First-principles data

We ran r2SCAN-L on PbZnSe2 (P6_3mc, no. 186) and found that its calculated VBM–CBM gap is 0.88 eV.
We ran HSE12s on a film, in (110) orientation, of CaSc4Pd5 (ca. 9 Å thick, in the ordered crystal's own setting, outermost Ca sites occupied by La) and found that its calculated VBM–CBM gap is 0.00 eV.
When the Ti2IrGe2 (001) surface (C2/m, no. 12) (8.4 Å slab) is calculated with HISS, the calculated VBM–CBM gap is 0.00 eV.
When the La5Cu4Zn (101) surface (P4/mmm, no. 123) (7.1 Å slab) is calculated with DFT-r2SCAN, the calculated VBM–CBM gap is 0.00 eV.
When Mg5RhCu (C2/m, no. 12) is calculated with DFT-HSE06, the calculated VBM–CBM gap is 0.00 eV.
When ZnO (I4/m, no. 87) is calculated with DFT-HSE06, the calculated VBM–CBM gap is 2.77 eV. In the lab, ZnO (phase not stated) shows a band gap of 3.37 eV (intrinsic ZnO).
When the BaSiTe3 (100) surface (P-1, no. 2) (22.6 Å slab) is calculated with DFT-HSE06, the calculated VBM–CBM gap is 1.82 eV.
We ran DFT-HSE06 on the (10-10) surface of Ca3Mg3In2Ga (P-62m) (13.7 Å film) and found that its calculated VBM–CBM gap is 0.00 eV.
When NbW2Mo (Immm) is calculated with AM05, the calculated VBM–CBM gap is 0.00 eV.
We ran HISS on NbAu2Zn3 (P4/mmm, no. 123) and found that its calculated VBM–CBM gap is 0.00 eV.
We ran HSEsol on Na2AgPO4 (I-42m) and found that its calculated VBM–CBM gap is 3.26 eV.
We ran r2SCAN+D4 on ordered Al2Te0.5S2.5 (Imm2, no. 44) and found that its calculated VBM–CBM gap is 3.07 eV.